The band of the O-H stretch of OH bonded to two Al (3 modes per cell) at the reacting site after the step O-H* + (O)2MoF4* → (O)3MoF3* + HF (earlier: MoF6 binds at O-H and loses F as HF, then the grafted group loses F as HF to another O-H) on hydroxyl-terminated α-Al₂O₃(0001) (15.3 μ-OH/nm²) (1.4 nm² cell) was studied in PBEsol (remark: not checked against measurements; the product may have lower forms; rough, from few k-points), where its integrated IR absorption intensity per cell, summed over both in-plane polarisations equals 45 km/mol.
Within ωB97M-V/SMD//B3LYP-D4 with 12 explicit outer waters, the binding equilibrium C₆H₆NO₆³⁻ + [Co(H₂O)₆]²⁺ ⇄ [Co(C₆H₆NO₆)(H₂O)₂]⁻ + 4 H₂O (aqueous) (ligand, in any protonation state: nitrilotriacetate) (remark: this method missed its lab check; the method's mean absolute error on like measurements is 2.5 log units) is found to have a log10 of the association constant at 25 °C of 17.0 and a standard molar Gibbs energy of reaction at 25 °C of -96.8 kJ mol⁻¹.